Computed values

Formula	Space group	experiment	Functional	Result
Cr₂CoIr₂B₄	Cmmm	-	r2SCAN	density 11.10 g/cm³; cohesive energy 5.85 eV/atom; states at Fermi level 0.425 per eV per atom
LiCuPt₆O₈	Pm3̄	-	r2SCAN	density 12.41 g/cm³; cohesive energy 4.56 eV/atom; states at Fermi level 0.19 per eV per atom
CsRbCu₂O₂	Immm	-	r2SCAN	density 4.51 g/cm³; cohesive energy 3.54 eV/atom
LiGa₂BrCl₆	Fdd2	-	r2SCAN+rVV10	density 2.30 g/cm³; energy above competing phases 39 meV/atom; cohesive energy 3.15 eV/atom
LiBa₃Bi₂	I4/mmm	-	PBE	density 5.92 g/cm³; energy above competing phases 19 meV/atom; cohesive energy 2.88 eV/atom; states at Fermi level 0.34 per eV per atom
ZrH₃(BH₄)	P6₃mc	-	r2SCAN+D4	density 2.77 g/cm³
CaAg₃PS	F4̄3m	-	r2SCAN+rVV10	density 5.98 g/cm³; cohesive energy 3.61 eV/atom
Ti4VMn6Co	R-3m	-	r2SCAN	density 6.10 g/cm³; cohesive energy 4.12 eV/atom; states at Fermi level 0.679 per eV per atom
MnThI₆	P3̄1c	-	r2SCAN+U	density 4.88 g/cm³; energy above competing phases 3 meV/atom
indium diiodide	I4₁	InI2 (Pnna): density 4.71 g/cm³ (298 K)	PBE	density 3.26 g/cm³; cohesive energy 2.17 eV/atom
CeIr3B2	P6/mmm	-	r2SCAN	density 15.04 g/cm³; cohesive energy 7.04 eV/atom; states at Fermi level 0.37 per eV per atom
Mg₂CdSb₂	P3m1	-	r2SCAN	density 5.08 g/cm³; cohesive energy 2.27 eV/atom
Fe2(PO4)Cl	Fddd	-	r2SCAN+U	density 3.74 g/cm³; energy above competing phases 133 meV/atom
TlCrS2	R-3m	-	r2SCAN	density 6.41 g/cm³; cohesive energy 3.70 eV/atom; states at Fermi level 0.02 per eV per atom
K₇AsTe₂	C2/m	-	PBE	density 2.06 g/cm³; cohesive energy 2.11 eV/atom
Be(H2PO2)2	I-42d	-	r2SCAN+rVV10	density 0.84 g/cm³; energy above competing phases 82 meV/atom; cohesive energy 4.30 eV/atom
ScV₂Al₄	I4/mmm	-	r2SCAN	density 3.81 g/cm³; states at Fermi level 0.44 per eV per atom
BaCuTe2	P21/c	-	r2SCAN	density 6.23 g/cm³; energy above competing phases 88 meV/atom; cohesive energy 3.63 eV/atom; states at Fermi level 0.09 per eV per atom
cubic potassium hexafluoroantimonate	-	density 3.457 g/cm³ (cubic)	r2SCAN	density 3.49 g/cm³; energy above competing phases -244 meV/atom; cohesive energy 3.86 eV/atom
Mg2Cd2TeS3	P-4m2	-	r2SCAN+rVV10	density 4.00 g/cm³; cohesive energy 3.36 eV/atom
Mg2ReO4	Imm2	-	r2SCAN	density 6.52 g/cm³; energy above competing phases 33 meV/atom; cohesive energy 5.56 eV/atom
NaC₈	P2/m	-	r2SCAN+rVV10	density 2.03 g/cm³; cohesive energy 6.95 eV/atom; states at Fermi level 0.235 per eV per atom
Tl2SrV4O12	P4/mmm	-	r2SCAN+rVV10	density 4.40 g/cm³; energy above competing phases 37 meV/atom; cohesive energy 5.63 eV/atom
PdBrCl	P2₁/c	-	r2SCAN+rVV10	density 5.03 g/cm³; energy above competing phases 7 meV/atom; cohesive energy 2.96 eV/atom
Li₃NiSbO₅	P1̄	-	r2SCAN+U	density 4.98 g/cm³; energy above competing phases 8 meV/atom
Li₇Sc₃Zr₃S₁₃	P3m1	-	r2SCAN	density 3.05 g/cm³; energy above competing phases 49 meV/atom; cohesive energy 4.85 eV/atom; states at Fermi level 0.21 per eV per atom
manganese(III) chloride	R3	-	r2SCAN+rVV10	density 2.94 g/cm³; cohesive energy 3.23 eV/atom
Li₂PrZnSb₂	P3m1	-	r2SCAN+rVV10	density 5.83 g/cm³; states at Fermi level 0.342 per eV per atom
germanium dioxide	I2₁3	GeO2 (amorphous, vitreous): density 3.637 g/cm³ (298 K); GeO2 (phase not stated): cohesive energy 340.9 kcal/mol (atomization energy per formula unit)	r2SCAN	density 2.89 g/cm³; energy above competing phases 165 meV/atom; cohesive energy 4.84 eV/atom
LiCuCoF₆	Pc	-	r2SCAN+U	density 3.25 g/cm³; energy above competing phases 100 meV/atom
KAcTc₂O₆	P4/mmm	-	r2SCAN+rVV10	density 7.36 g/cm³; energy above competing phases 7 meV/atom
LiNiFeO3	Pm	-	r2SCAN+U	density 5.21 g/cm³